{"formula": "cesium neptunium fluoride Cs2NpF6", "sg": "P-3m1, #164", "xc": "r2SCAN shifted to the HSE06 gap", "n(0)": 1.52, "optical dielectric constant": 2.30, "refractive index at 589 nm": 1.53, "birefringence Δn at long wavelengths": 0.021, "birefringence Δn at 589 nm": 0.022, "νd": 82}
{"formula": "Cs2Rb5O2Cl3", "sg": "I4/mmm, #139", "xc": "r2SCAN+rVV10 shifted to the HSE06 gap", "n(0)": 1.62, "optical dielectric constant": 2.64, "refractive index at 589 nm": 1.68, "birefringence Δn at long wavelengths": 0.073, "birefringence Δn at 589 nm": 0.111, "photon energy hν at the 1 per micron onset of direct absorption [eV]": 2.27}
{"formula": "cesium rubidium thallium fluoride Cs3RbTl2F6", "sg": "C2/m, #12", "xc": "r²SCAN", "n(Tl 6p) per atom summed over filled states": 0.5, "barycentre of the filled part of the Tl 6p band referenced to the valence band edge Ev [eV]": -2.46, "n(F 2p) per atom summed over filled states": 5.8, "barycentre of the filled part of the F 2p band referenced to the valence band edge Ev [eV]": -1.67}
{"formula": "intermetallic Ba5Mg3", "sg": "P4/mmm, #123", "xc": "r²SCAN", "formation enthalpy [eV atom⁻¹]": -0.05}
{"formula": "Ag12TeO7", "sg": "R-3", "xc": "HSE06", "calculated energy gap [eV]": 0.00}
{"formula": "Pd(BF4)F", "sg": "C2/c, #15", "xc": "r2SCAN+rVV10", "stiffness matrix element C44 [GPa]": 15.6, "stiffness matrix element C55 [GPa]": 24.8, "stiffness matrix element C66 [GPa]": 4.1, "stiffness matrix element C15 [GPa]": -0.9, "stiffness matrix element C25 [GPa]": -5.2, "stiffness matrix element C35 [GPa]": -29.9}
{"formula": "intermetallic Sr8AgIn2", "sg": "C2/m, #12", "xc": "r²SCAN", "stiffness matrix element C44 [GPa]": 16.4, "stiffness matrix element C55 [GPa]": 7.4, "stiffness matrix element C66 [GPa]": 16.4, "stiffness matrix element C15 [GPa]": -3.0, "stiffness matrix element C25 [GPa]": 0.7, "stiffness matrix element C35 [GPa]": -2.4}
{"formula": "intermetallic ZrTaAu", "sg": "P4/nmm, #129", "xc": "r²SCAN", "reflectivity for light of wavelength 450 nm [%]": 52, "reflectivity for light of wavelength 550 nm [%]": 49, "reflectivity for light of wavelength 633 nm [%]": 49, "reflectivity for light of wavelength 650 nm [%]": 49}
{"formula": "cesium rubidium neptunium sulfide CsRb2Np3S8", "sg": "R3m, #160", "xc": "r2SCAN+rVV10 shifted to the HSE06 gap", "calculated absorption onset relative to the band gap [eV]": 0.12, "photon energy hν at the 10 per micron onset of direct absorption [eV]": 2.71, "direct contribution to the absorption coefficient at 589 nm [per μm]": 6.0, "ideal PCE at 0.5 μm absorber thickness (direct transitions only) [%]": 29.5}
{"formula": "Ir2FeGa", "sg": "P4/mmm", "xc": "r²SCAN", "real part of the relative permittivity at 633 nm": 14, "Im(ε) at 633 nm": 20}
{"formula": "Pd5Ag2Bi", "sg": "I4/mmm", "xc": "r²SCAN", "shear modulus G [GPa]": 37.9, "Young's modulus E [GPa]": 104, "Poisson's ratio σ": 0.38, "D_calc [g/cm³]": 12, "hydrostatic bulk modulus [GPa]": 141, "elastic anisotropy (universal index)": 0.91}
{"formula": "intermetallic ZrTiInAl", "sg": "P4mm, #99", "xc": "r²SCAN", "net spin moment [Bohr magnetons per atom]": 0.00}